Calculated properties

| compound | case | functional | remark | result |
|---|---|---|---|---|
| (0001) surface of β-Si₃N₄ covered with NH₂ (6.0 nm⁻²) and NH (6.0 nm⁻²) | reaction N-H* + W(NtBu)2(NMe2)2 → N-W(NtBu)(NHtBu)(NMe2)2* (addition across a double bond), 1.50 nm² cell | transition-state theory on rev-vdW-DF2//r²SCAN+rVV10 | not checked against measurements | lg(k/s⁻¹) for passage over the barrier from the adsorbed state at 100 °C -11.1; lg(k/s⁻¹) for passage over the barrier from the adsorbed state at 200 °C -6.0; lg(k/s⁻¹) for passage over the barrier from the adsorbed state at 300 °C -2.7; lg(k/s⁻¹) for passage over the barrier from the adsorbed state at 400 °C -0.4 |
| low-cristobalite SiO₂(101) carrying 4.9 single (Q³) SiOH groups per 100 Å² | reaction O-SnCl3* + H2O → O-SnCl2(OH)* + HCl (co-reactant's ligand exchange; following O-H* + SnCl4 → O-SnCl3* + HCl; the grafted Sn is bonded to one O of the surface), 1.63 nm² cell | transition-state theory on RPBE//r²SCAN+rVV10 | r2SCAN+rVV10 missed its lab check on barriers | lg(k/s⁻¹) for passage over the barrier from the adsorbed state at 400 °C 6.5 |